First-principles data

amorphous HfO₂ surface with an OH density of 6.7 nm⁻², inhibitor layer of butylsilane (bound by SiH3(nBu) + H* → SiC4H11* + H2), surface cell area 1.19 nm²
functional: rev-vdW-DF2//r2SCAN+rVV10
remark: r2SCAN+rVV10 missed its lab check on layers' densities and losses; one patch of a glass that a learned potential made; this layer may not form
reaction energy per added molecule from 0 to 0.8 per nm²: -1.43 eV

bare W(110), HfCl4 adsorbed on a full inhibitor layer of acetone (bound by acetone → C3H5O* + ½ H2; 4.7 per nm²), less one molecule per cell,, 1.48 nm² cell
functional: transition-state theory on r2SCAN+rVV10
remark: not checked against measurements; with estimated vibrations
Arrhenius E_a for molecular desorption at 250 °C: 0.56 eV
log10 of the prefactor of molecular desorption in s⁻¹ at 250 °C: 16.5
log10 k_des (k_des in s⁻¹) for desorption of the intact molecule at 150 °C: 9.7
log10 k_des (k_des in s⁻¹) for desorption of the intact molecule at 250 °C: 11.0
log10 k_des (k_des in s⁻¹) for desorption of the intact molecule at 350 °C: 11.9

bare TiN(100) surface, reaction Ru(EtCp)2 → C14H17Ru* + H* (by C-H scission, on the surface's metal atoms; Ru(EtCp)2 = bis(ethylcyclopentadienyl)ruthenium) at a full inhibitor layer of (dimethylamino)dimethyl(octyl)silane (bound by SiMe2(nOct)(NMe2) → SiC12H28N* + ½ H2; 1.1 per nm²), surface cell area 1.78 nm²
functional: optB88-vdW//r2SCAN+rVV10
remark: not checked against measurements; its electronic state is in doubt
E_a from the adsorbed state: 1.82 eV

amorphous SiO₂ surface with an OH density of 4.1 nm⁻², MoO2Cl2 adsorbed on a full inhibitor layer of benzoic acid (bound by PhCOOH + OH* → C7H5O2* + H2O; 3.4 per nm²), less one molecule per cell,, 1.45 nm² supercell, gas pressure 10 Pa
functional: transition-state theory on ωB97M-V//r2SCAN+rVV10
remark: not checked against measurements; one patch of a glass that a learned potential made; the slab has a lower form; with estimated vibrations
log10 of the equilibrium fractional coverage of the molecular (non-dissociated) precursor state at 400 °C, ignoring its reactions: -7.1

O-precovered Ru(0001) (θ = 0.25 ML, hcp hollows, 2×2 structure), methoxo(methyl)bis(methylcyclopentadienyl)hafnium adsorbed, surface cell area 1.01 nm²
functional: RPBE//r2SCAN+rVV10
remark: not checked against measurements; crowded by its periodic images
molecular E_ads, negative for exothermic adsorption: 1.84 eV

bare Cu(111), reaction [C2H5S]* + HfCl4 → Cl* + [C2H5S]HfCl3 at a full inhibitor layer of diethyl disulfide (bound by Et2S2 → 2 C2H5S*; 2.7 per nm²), 1.48 nm² cell
functional: rev-vdW-DF2//r2SCAN+rVV10
remark: not checked against measurements; from a constrained structure, not a true saddle; the products lie above the transition state; the top may be a constrained point on the way into the layer
ΔE‡ relative to the separated reactants: -0.35 eV